Computed values

AgLuTe2 (space group P3m1)
functional: DFT-HSE06
computed band gap: 1.8 eV